DFT results

compound & symmetry & system & method & remark & midgap formation energy [eV] & energetically most favorable charge state, Fermi level halfway between VBM and CBM [e] \\
\hline
α-quartz SiO2 & P3221 & Pd on Si's site, with the pure elements as reservoirs & r2SCAN with HSE06 band edges & not converged with the cell's size; not checked against measurements & 10.88 & -1 \\